Task: estimate the r²SCAN result for YLaO3 (P3m1).
Answer: lattice constant a 3.801 Å and lattice constant c 5.991 Å

Task: estimate the MACE-MPA-0 (machine-learned potential) result for GaZn6Ag3B2O12 (I222).
Answer: bulk modulus 133 GPa

Task: estimate the PBEsol+DMFT result for NiCo3O8 (R-3m).
Answer: largest lasting moment of a d shell in the paramagnet 0.677 μB, largest instantaneous moment of a d shell 1.558 μB and mass enhancement of the quasiparticles 1.867

Task: estimate the r²SCAN result for ReWS3Se (Cm).
Answer: density of states within about 0.2 eV of the Fermi level 0.449 states/eV per atom

Task: estimate the DFT-LDA result for ordered TiI2.5Br0.5 (Amm2) (remark: doubtful: it includes the strain energy of another functional's geometry).
Answer: formation energy -1.26 eV per atom

Task: estimate the HSE result for LaPdGe2Si (I4mm) (remark: doubtful: it includes the strain energy of another functional's geometry).
Answer: formation energy -0.78 eV per atom

Task: estimate the DFT-LDA result for the Sr2CN2F2(11-20) surface (P-3m1) (6.0 Å film) (remark: doubtful: it includes the strain energy of another functional's geometry).
Answer: surface energy 0.67 J/m²

Task: estimate the r2SCAN+rVV10 result for a neutral Mg vacancy in MgZn2Te3 (Cmc21) (24-atom cell) (remark: doubtful: the moment doesn't fit the electron count, so bands are partly filled on this k-mesh).
Answer: net spin moment of the cell 1.299 μB and largest spin moment on one atom 0.185 μB

Task: estimate the SG4 result for Cd5Pb3Sn2Se4Te6 (C2) (remark: doubtful: the gap is so narrow that the bands may be crossed or inverted).
Answer: calculated band gap 0.04 eV

Q: What does SCAN+rVV10 give for InMoO4 (C2/c) (remark: doubtful: it includes the strain energy of another functional's geometry)?
A: The formation energy is -1.99 eV per atom.

Q: What does N12 give for the ordered Ga0.5Al0.5Bi(11-20) surface (R3m) (4.5 Å film)?
A: The ionization potential is 4.17 eV.

Q: What does GGA-PBEsol give for the (010) surface of Rb2In2As2O (C2/m) (6.4 Å film)?
A: The electron affinity is 3.34 eV.

Task: estimate the r²SCAN result for RhMnP (Pnma).
Answer: density of states within about 0.4 eV of the Fermi level 0.371 states/eV per atom, spin polarisation near the Fermi level -11.73 %, shear modulus (Hill average) 70.41 GPa, Young's modulus (Hill average) 183.5 GPa, largest spin moment on one atom 3.652 μB and Poisson's ratio (Hill average) 0.303

Task: estimate the r²SCAN result for the Co2Ge(100) surface (Pnma) (7.4 Å film).
Answer: net magnetic moment 0.91 μB per atom

Q: What does GGA-PBEsol give for Ca_Na in BiAg2NaBr6 (R3) (1 in 4)?
A: The substitution energy is -0.49 eV.

Q: What does r²SCAN give for Sn4NiCo (R-3m)?
A: The lattice constant a is 4.361 Å, the lattice constant c is 21.42 Å, the density is 8.366 g/cm³, the mean distance to the nearest neighbour is 2.657 Å and the shortest distance between two atoms is 2.645 Å.

Task: estimate the HSE result for the LiC2HO2(010) surface (P-1) (14.1 Å film).
Answer: calculated smallest direct gap 4.799 eV

Task: estimate the GGA-PBEsol result for a neutral In vacancy in Mg3ZnIn2 (P4/mmm) (24-atom cell, from the pure elements).
Answer: formation energy 0.94 eV

Task: estimate the SevenNet-l3i5 (machine-learned potential) result for the BiSnIn(11-20) surface (P3m1) (6.8 Å film).
Answer: surface energy 0.18 J/m²

Task: estimate the r²SCAN result for FeZr2Hf (Cmc2_1).
Answer: formation energy 0.00 eV per atom

Q: What does r²SCAN give for neutral O_i in double perovskite RuLa2LiO6 (40-atom cell, from the pure elements) (remark: not the ground state)?
A: The formation energy is 1.65 eV.

Q: What does DFT-LDA give for Bi3ScS6 (R-3)?
A: The calculated widest gap near the Fermi level is 1.386 eV and the calculated gap between filled and empty levels is 1.386 eV.

Q: What does r²SCAN give for RuMo2Ti2 (I4/mmm)?
A: The formation energy is -0.46 eV per atom.

Task: estimate the r²SCAN result for Sc3FeC3 (Cmcm).
Answer: density of states within about 0.4 eV of the Fermi level 0.481 states/eV per atom, spin polarisation near the Fermi level 5.22 % and largest spin moment on one atom 1.094 μB